Calculated properties

## clean rutile TiO₂(110), C atom (in C5H7O2; bonded to O and 2 C; one of 2 alike) of reacted acetylacetone (enol) (split into C5H7O2 (on Ti) and H (on O)), θ = 0.87 nm⁻²
PBEsol ΔSCF on r2SCAN+rVV10 geometries results
remark: not checked against measurements; other products may be lower
core-level C 1s binding-energy shift (relative to C bonded to O and 2 C in gaseous Hacac, C-O 1.25 Å, C-C 1.43 to 1.50 Å): -0.06 eV

## SiO2 on 4H-SiC(11-20), C atom (bonded to 3 Si at 1.77 to 1.78 Å; 2.1 Å from the defect's centre; 2.0 Å into the 4H-SiC from the interface) at a Si vacancy (charge -3; spin moment 1 μB; 3.8 Å into the 4H-SiC from the interface) in a stack
r2SCAN ΔSCF on HSE06 geometries results
remark: atoms' shifts narrowly missed their lab check; one small model of the interface; the mean of any spin-split line
core-level C 1s binding-energy shift (relative to the mean line inside the 4H-SiC without the defect): -3.02 eV